First-principles data

c-silicon, (110) surface, H-capped slab of thickness 13.6 Å; DFT (PBE); electron affinity: 3.7 eV